DFT results

With PET-OMat-S (machine-learned potential), we obtain for ZrTi2NiSi4 (Pm) a shear modulus (Hill average) of 60.85 GPa, a Young's modulus (Hill average) of 159.5 GPa and a Poisson's ratio (Hill average) of 0.311.
Calculations on Sb6Se6Te2S (Cm) with MACE-MPA-0+D3(BJ) (machine-learned potential) yield a shear modulus (Hill average) of 14.84 GPa, a Young's modulus (Hill average) of 38.14 GPa, a highest zone-centre vibration of the computed cell of 226.4 cm⁻¹, an energy of mixing from Sb2Se2Te and Sb2Se2S in the R3m structure of 5.731 meV/atom and a Poisson's ratio (Hill average) of 0.285.